When the solute Ru on the (111) surface of Cu [Fm-3m] (unreconstructed, with the A step (close-packed, with a square microfacet), on the vicinal (557) surface with terraces 12.4 Å wide, one Ru per 7.6 Å of step, with Ru attached to the step as an adatom) is calculated with RPBE on rescaled PBEsol geometries, the magnetic moment of Ru is 1.8 μB. We ran r²SCAN+rVV10 on H2O adsorbed on a full inhibitor layer of acetic acid (bound by AcOH + OH* → C2H3O2* + H2O; 5.4 per nm²) on amorphous Al$_{2}$O$_{3}$ surface bearing 7.2 OH groups per nm² (1.11 nm² cell) (remark: this method missed its lab check on layers' densities and losses; one patch of a glass that a learned potential made; the slab has a lower form) and found that its molecular adsorption energy (negative if bound) is -1.04 eV. When vacancy-compensated N-doped tetragonal HfO$_{2}$ (P42/nmc), with N on 3.12% of anion sites and vacancies on 1.56% of O sites (clamped to the polar phase's (111) plane at 0% biaxial strain, in its own lowest orientation, Hf32O61N2 cell) is calculated with r²SCAN (remark: not checked against measurements; the tetragonal cell is distorted, and is tetragonal only on average), the mean optical permittivity is 4.80. When the gas-phase dissociative electron attachment e⁻ + Zr(OMe)2 → Zr(OMe)⁻ + OCH3 is calculated with ωB97M-V//ωB97X-D3(BJ) (remark: not checked against measurements; a ground state's spin is unsure; spin-contaminated), the thermochemical threshold energy at 0 K is 4.51 eV. We ran RPBE on H2O adsorbed on bare Nb(110) (coverage 0.81 per nm², reacted: split into OH (on Nb) and H (on Nb), 1 O-H bond opened) (remark: the same calculation in r2SCAN+rVV10 missed its lab check; other products may be lower) and found that its reactive adsorption energy from the gas (negative if exothermic) is -2.34 eV. We ran r²SCAN-D4//ωB97X-D3(BJ) on dissociative electron attachment to gas-phase FeI$_{2}$(CO) yielding I⁻ and FeI(CO) (remark: not checked against measurements) and found that its thermochemical threshold energy at 0 K is -0.90 eV. We ran r²SCAN on N$_{O}$ in β-gallium(III) oxide [C2/m] (on the O site with 3 Ga neighbours at a mean 1.91 Å, net spin 1 μB at charge +4 and 0 μB at charge +3) (remark: it has rearranged away from the named sites; the same atoms are lower as another defect; one charge is never the lowest (negative U); the spin is unsure; the host also self-traps holes; such energies were too low in their lab check) and found that its vertical photoionization energy (hole release from charge +4) is 1.77 eV. When O vacancy with added N near the amorphous SiO$_{2}$/amorphous InGaZnO$_{4}$ interface (0.3 Å into the amorphous SiO2 from interface 1) is calculated with HSE06 (remark: one site in one model; this method missed its lab check), the isotropic N-14 hyperfine coupling of the atom with the most spin (charge state 0) is 30.3 MHz. We ran r²SCAN+rVV10 on the reaction O-H* + HfCl4 → O-HfCl3* + HCl at a full inhibitor layer of (dimethylamino)trimethylsilane (bound by SiMe3(NMe2) + H* → SiC3H9* + C2H7N; 2.8 per nm²) on amorphous SiO$_{2}$ surface bearing 4.1 OH groups per nm² (1.45 nm² cell) (remark: not checked against measurements; one patch of a glass that a learned potential made; the slab has a lower form) and found that its transition-state energy (relative to the separated reactants) is 0.74 eV, its activation barrier (from the adsorbed state) is 1.27 eV, its shift of the transition-state energy by the inhibitor (inhibited less uninhibited surface, each at its best site) is 1.47 eV, its reaction energy (from the separated reactants to the adsorbed products) is 0.09 eV and its reaction energy (from the separated reactants to the separated products) is 0.37 eV. When the first intermediate in the aqueous cleavage of the Si-N bond of Si(NHSiH3)2F-NHSiH3 (a cluster model of silicon nitride) by water (helped by NH3) (3 further explicit waters, etchant at 1 mol/L, associative path; at this point: adduct) is calculated with B3LYP-D4/C-PCM, the Si-N distance (bond to the leaving group) is 1.772 Å, the Si-O distance (new bond) is 1.795 Å and the angle between the new bond and the bond to the leaving group is 93 degrees. We ran r²SCAN+rVV10 on tetragonal (P42/nmc) Hf0.5Zr0.5O2 with La on 6.25% of the cation sites, Sc on 6.25% of the cation sites and compensating vacancies on 3.12% of the O sites (stress-free, one quasi-random Hf14Zr14La2Sc2O62 cell) (remark: not checked against measurements) and found that its shortest edge of the pseudocubic cell is 5.117 Å, its middle edge of the pseudocubic cell is 5.119 Å and its longest edge of the pseudocubic cell is 5.155 Å. We ran r²SCAN-D4//ωB97X-D3(BJ) on the gas-phase EI fragmentation pathway SeF$_{6}$ + e⁻ → SeF$_{5}$ + F⁺ + 2e⁻ (remark: not checked against measurements) and found that its thermochemical threshold energy at 0 K is 21.08 eV. When the aqueous conversion of [Co(C2H3N3)(OH)(H2O)4]²⁺ (octahedral, singlet, ligand bound by 1 ring N, protonated at ring N) to [Co(C2H3N3)(OH)(H2O)4]²⁺ (octahedral, quintet, ligand bound by 1 ring N, protonated at ring N) (ligand, in any protonation state: 1,2,4-triazole) is calculated with LC-ωPBE-D3(BJ)/SMD//B3LYP-D4 with no outer waters (remark: not checked against measurements), the standard Gibbs energy change at 25 °C is 25.2 kJ/mol. When interstitial vanadium inside the layer in free-standing monolayer 2H-MoS2 is calculated with HSE06 (remark: the same atoms are lower as another defect; such sites, shapes and spins missed their lab check), the net spin moment (charge -1) is 0.0 μB, the distance from the V atom to its nearest neighbour, Mo (charge -1) is 2.05 Å and the Bader charge of the V atom (charge -1) is 1.19 e. When P on the Sc site at the Σ5 (310)[001] symmetric tilt grain boundary of L1_2 Al$_{3}$Sc (0.95 solute atoms per nm²) is calculated with PBEsol + Landauer transport (remark: the same calculation in r2SCAN missed its lab check on pure metals' clean boundaries; may not be converged), the specific resistance added to the clean boundary's is 0.24 fΩ m², the specific resistance is 2.00 fΩ m², the mean electron reflection probability is 53.8 % and the Landauer conductance per area is 0.2686 ×10¹⁵ S/m². When the reaction H(surface) + 1/2 Cl2(g) → Cl(surface) + 1/2 H2(g) on Si(100)-(2×1) passivated with one H per dimer atom, in which 6.8 H/nm² have been swapped for Cl (1.18 nm² cell) is calculated with HSE06//r²SCAN+rVV10 (remark: r2SCAN+rVV10 missed its lab check on metals), the mean reaction energy (from zero up to this coverage) is -1.58 eV.